Simulation summary

[DFT (LDA)] GaP3 (space group R-3m) (remark: doubtful: it includes the strain energy of another functional's geometry): formation enthalpy = -0.12 eV/atom
[HSEsol] Sr2IrRuFe2Sn4 (space group C222), cell parameters taken from Sr2IrRuFe2Ge4: calculated energy band gap = 0.00 eV
[DFT (r2SCAN)] V4GaSiN2 (space group P-6m2): a-axis lattice constant = 2.903 angstrom, lattice constant c = 12.36 angstrom, ρ = 6.069 g/cm³, mean nearest-neighbor separation = 2.148 angstrom
[DFT (PBEsol)] MgSm2Y (space group P4mm): DOS within ~0.2 eV of E_F = 4.574 states/eV per atom, Fermi-surface average of v_F = 0.651 10⁵ m/s, spin polarization near the Fermi level = 73.32 %, largest atomic spin magnetic moment = 6.061 Bohr magnetons
[hybrid DFT (HSE06)] Ag3PS4 (space group P-43m): elastic stiffness coefficient c44 = 15.55 GPa, polycrystalline Poisson's ratio ν (Hill average) = 0.374, longitudinal sound velocity v_l (polycrystalline) = 3.933 km s⁻¹, polycrystalline transverse sound velocity = 1.763 km s⁻¹, elastic-constant Debye temperature T_D = 210.7 K
[PBEsol+DMFT] ordered MoGe0.25Sn0.75 (space group P-43m): largest long-lived d-shell local moment in the paramagnetic state = 1.905 Bohr magnetons, largest instantaneous d-electron local moment = 2.568 Bohr magnetons
[r2SCAN+SOC] Ta2ZrN3 (space group P6_3/mmc): calculated energy band gap = 0.00 eV
[DFT (PBEsol)] AlHfIr2 (space group Fm-3m): ρ = 15.81 g/cm³, mean nearest-neighbor separation = 2.720 angstrom, a-axis lattice constant = 6.281 angstrom, ⟨d⟩ from the Al site to its 8 NNs = 2.720 angstrom
[DFT (PBEsol)] BaMgTe2 (space group R-3m): harmonic average of the effective mass of holes over crystal directions = 0.283 m_0, shear modulus (VRH average) = 18.16 GPa, Hill-averaged Young's modulus = 47.27 GPa, elastic stiffness coefficient c11 = 58.93 GPa, elastic stiffness coefficient c12 = 28.66 GPa
[PET-MAD-S 1.6 (machine-learned potential)] TiWPtAl3 (space group Amm2), uniaxial [010] strain of -2% (remark: without LO-TO splitting): highest Γ-point phonon frequency = 384 cm⁻¹
[vdW-DF2] IrIn2 (space group C2/m): formation enthalpy = -0.01 eV/atom
[DFT (r2SCAN)] CsTiO6Br (space group P312): cell volume per atom = 16.5 A^3/atom
[DFT (r2SCAN)] ordered Cs0.5Rb1.5FeO2 (space group Amm2): formation enthalpy = -1.27 eV/atom
[hybrid DFT (HSE06)] AgCuHgGeSe4 (space group I-4), -0.5% biaxial strain in the (100) plane: calculated energy band gap = 0.41 eV
[hybrid DFT (HSE06)] In2AlAs3 (space group P-3m1): calculated energy band gap = 0.00 eV
[hybrid DFT (HSE06)] cubic Cs2NaAlF6 (space group Fm-3m), +1% biaxial strain in the (001) plane: calculated min. direct gap = 8.994 eV, strain energy per atom = 0.314 meV/atom, average in-plane stress (tensile positive) = 0.308 GPa
[EV93] Al2GeSe (space group I-42d), under biaxial strain of +3% in the (001) plane, other dimensions fixed: calculated min. direct gap = 1.519 eV
[r2SCAN+D3(BJ)] Pb2ZnI6 (space group P-31m): harmonic average of the effective mass of holes over crystal directions = 0.638 m_0
[DFT (PBEsol)] ordered Sc2Se1.75S1.25 (space group C2) (remark: doubtful): total (electronic + ionic) dielectric constant = 23.9
[DFT (r2SCAN)] SrAg2S2 (space group I4_1/amd), uniaxial [110] strain of -2%: cell volume per atom = 23.7 A^3/atom
[LDA (VWN)] ordered Ti0.5Hf0.5S0.5Se1.5 (space group P3m1), under 0.5 GPa pressure: DOS within ~0.2 eV of E_F = 0.185 states/eV per atom
[DFT (PBEsol)] HgBe3S3Se (space group R3m), uniaxial [11-20] strain of +1%: strain energy per atom = 0.532 meV/atom, uniaxial stress (tension positive) = 0.983 GPa
[MACE-MPA-0 (machine-learned potential)] TaVPd2Al2 (space group P-4m2): shear modulus (VRH average) = 26.48 GPa, Hill-averaged Young's modulus = 73.81 GPa, elastic stiffness coefficient c11 = 157.1 GPa, elastic stiffness coefficient c12 = 91.31 GPa, elastic stiffness coefficient c13 = 96.07 GPa, elastic stiffness coefficient c33 = 157.7 GPa
[DFT (PBEsol)] CdTiTa (space group P4/nmm): cell volume per atom = 18.1 A^3/atom
[DFT (r2SCAN)] hcp Ag (space group P63/mmc): DOS within ~0.2 eV of E_F = 0.267 states/eV per atom, Fermi-surface average of v_F = 14.30 10⁵ m/s
[hybrid DFT (HSE06)] Y3TaN4 (space group Cmmm), cell parameters taken from Sc3TaN4: DOS within ~0.2 eV of E_F = 0.162 states/eV per atom
[PET-OMat-S (machine-learned potential)] RhPdZnGa (space group P4mm): shear modulus (VRH average) = 51.37 GPa, Hill-averaged Young's modulus = 138.6 GPa, elastic stiffness coefficient c11 = 194.8 GPa, elastic stiffness coefficient c12 = 137.9 GPa, elastic stiffness coefficient c13 = 131.3 GPa, elastic stiffness coefficient c33 = 190.5 GPa
[r2SCAN+rVV10] BaPbMo2O6 (space group Fm-3m) (remark: doubtful: the cell and its end members may not have kept one structure): ΔE_mix vs. Pm-3m BaMoO3 and Pm-3m PbMoO3 = 0.037 meV/atom
[optB88-vdW] La2Zn4AlGa3 (space group C222) (remark: doubtful: it includes the strain energy of another functional's geometry): formation enthalpy = -0.50 eV/atom
[hybrid DFT (HSE06)] Cu2HgSnS2Te2 (space group Fmm2) (remark: doubtful): calculated energy band gap = 0.37 eV
[PET-MAD-S 1.6+D3(BJ) (machine-learned potential)] AsF3 (space group Pna2_1), under 4.5 GPa pressure: minimum optical phonon frequency ω_min at the Γ point (imaginary modes negative) = 20.28 cm⁻¹
[DFT (PBEsol)] FrGaO2 (space group I-42d): minimum optical phonon frequency ω_min at the Γ point (imaginary modes negative) = 61.19 cm⁻¹, one-third of the trace of the high-frequency dielectric tensor = 3.914, orientationally averaged refractive index in the long-wavelength limit = 1.978, double refraction (n_e − n_o) = -0.019